## θ-Al₂O₃, V_{Al} defect, in its lowest form at each charge
HSE06 results
remark: a doubtful state; not checked against measurements
relaxation volume (charge -3, Fermi level at the valence band top): -0.5 Å³
relaxation volume (charge -3, Fermi level at the conduction band bottom): -22.3 Å³
slope of the formation energy with tensile biaxial strain in the (001) plane (charge -3, Fermi level at the valence band top): 210 meV/%
slope of the formation energy with tensile strain under uniaxial stress along [100] (charge -3, Fermi level at the valence band top): -30 meV/%

## reaction [InF(OH)(H₂O)₄]⁺ (octahedral, singlet) → [InF(OH)(H₂O)₃]⁺ (trigonal bipyramidal, singlet) in water, balanced by liquid water
LC-ωPBE-D3(BJ)/SMD//B3LYP-D4 with no outer waters results
remark: not checked against measurements
standard Gibbs energy change at 25 °C: 10.3 kJ/mol

## a free-standing (111) film of 5 cation layers cut from non-polar orthorhombic (Pbcn) HfO2, indexed on a 4.9 × 5.7 × 5.2 Å cell, bare
r²SCAN on r²SCAN+rVV10 geometries results
remark: not checked against measurements
surface energy (mean of both faces): 1.49 J/m2
energy relative to the bulk monoclinic (P21/c) phase: 539.5 meV per cation
energy of the crystal that it was cut from relative to the bulk monoclinic (P21/c) phase: 92.7 meV per cation
magnitude of the difference between its faces' vacuum levels: 0.00 eV

## Si at the Σ5 (310)[001] symmetric tilt grain boundary in fcc Cu, substituting for Cu, 1.24 solute atoms per nm²
r²SCAN results
shortest Si-Cu distance: 2.38 Å
Bader charge of the Si solute: 0.10 e
expansion normal to the boundary, relative to the clean one: 0.01 Å

## the reaction SiFN(CH3)2* → N(CH3)2* + SiF* on Si-terminated C49-TiSi2(021) (axes a < c < b)
RPBE//rev-vdW-DF2 results
remark: not checked against measurements
reaction energy (each species adsorbed separately): -0.26 eV

## gas-phase dissociative ionization e⁻ + TiCpCl3 → TiCpCl2 + Cl⁺ + 2 e⁻
ωB97M-V//ωB97X-D3(BJ) results
remark: not checked against measurements
thermochemical threshold energy at 0 K: 16.38 eV

## Si [Fd3̄m, no. 227], under a constant hydrostatic pressure of 4 GPa, in shear on (111) along [11-2], other stresses relaxed, stress and strain counted from the hydrostatic state
r²SCAN results
volume change (at 42% shear strain): -7.1 %

## H-decorated N_O defect in the near-interface region of a-Al₂O₃ on bixbyite In₂O₃(001), 7.2 Å into the bixbyite In2O3 from interface 1
HSE06 results
remark: one site in one model; includes a wider rearrangement of the stack; the passivant doesn't stay bonded at the defect; an unsure charge correction; not checked against measurements
binding energy (positive if bound) relative to interstitial H 7.3 Å into the bixbyite In2O3 (Fermi level at the VBM of bixbyite In2O3): -0.01 eV

## Ge–O bond cleavage in GeCl(OH)₂-OGeH₃ (a cluster model of GeO₂) by HF in aqueous solution, 3 further explicit waters, etchant at 1 mol/L, associative path
B3LYP-D4/C-PCM results
remark: this method missed its lab check
Gibbs energy rise at 25 °C (between the two points that set ωB97M-V's barrier): 30.8 kJ/mol

## bare W(110), MoCl5 adsorbed on a full inhibitor layer of aniline (bound by aniline → C6H6N* + ½ H2; 2.0 per nm²), 1.48 nm² cell
transition-state theory on r²SCAN+rVV10 results
remark: not checked against measurements; with estimated vibrations
Arrhenius activation energy of molecular desorption (400 °C): 4.04 eV
log10 of the prefactor of molecular desorption in s⁻¹ (400 °C): 18.7
log10 of the rate constant of molecular desorption in s⁻¹ (250 °C): -20.3
log10 of the rate constant of molecular desorption in s⁻¹ (400 °C): -11.6
log10 of the rate constant of molecular desorption in s⁻¹ (550 °C): -6.1

## 4H-SiC [P6₃mc, no. 186], Nᵢ-N_{C}, 4H polytype, charge +1, spin 1/2, on the quasi-cubic site of C, about Cs symmetry, nucleus: Si with 4 C at 1.80 to 1.88 Å, 1.8 Å from the atom with the most spin, mean of 2 alike
r²SCAN on HSE06 geometries results
remark: the isotropic part lacks core polarization
isotropic ²⁹Si hyperfine coupling a: 36.2 MHz
axial ²⁹Si hyperfine coupling b (A∥ = a + 2b): 1.11 MHz

## amorphous SiO2, one Ar atom
r²SCAN on r²SCAN+rVV10 geometries results
remark: not checked against measurements; a learned potential made the glass
solution energy at the lowest site (from the free gas, negative if bound, median over 5 cells): -0.08 eV

## zinc blende AlAs [F4̄3m, no. 216], Sb_{As} defect, neutral
r²SCAN + T-matrix and Boltzmann transport results
remark: this method missed its lab check
lattice thermal conductivity at 300 K (1e17 defects/cm³): 100 W/(m K)
lattice thermal conductivity at 300 K (1e18 defects/cm³): 98.8 W/(m K)
lattice thermal conductivity at 300 K (1e19 defects/cm³): 87.1 W/(m K)
lattice thermal conductivity at 300 K (1e20 defects/cm³): 50.9 W/(m K)
lattice thermal conductivity at 300 K (1e21 defects/cm³): 21.2 W/(m K)

## amorphous In₂O₃, H atom (neighbours In at 1.83 Å (which has 4 O), In at 2.23 Å (5 O); nearest O at 2.67 and 2.70 Å) at interstitial H (charge -1; as H on metal; nearest metals In at 1.8 Å, In at 2.2 Å, In at 2.8 Å, In at 3.4 Å and In at 3.5 Å)
HSE06 on r²SCAN geometries results
remark: such values missed their lab check, which had only other elements; a learned potential made the glass; usually not the lowest form at this charge
quadrupole coupling C_Q of ²H: 0.038 MHz
field-gradient asymmetry η: 0.40

## gaseous SnCl2(OMe2), name: dichloro(dimethyl ether)tin
binary-encounter-Bethe (BEB) theory on Hartree-Fock orbitals with an ωB97M-V threshold results
remark: not checked against measurements
peak total electron-impact ionization cross section: 17.1 Å²
electron energy at the peak of the ionization cross section: 70 eV

## Zr₃Al [Pm3̄m, no. 221], Al_{Zr} defect
RPBE + dilute-defect thermodynamics results
remark: not checked against measurements
effective (Arrhenius) formation energy at 300 °C (stoichiometric crystal): 0.79 eV
effective (Arrhenius) formation energy at 300 °C (0.2 at.% excess Al): 0.00 eV
effective (Arrhenius) formation energy at 300 °C (0.2 at.% excess Zr): 1.58 eV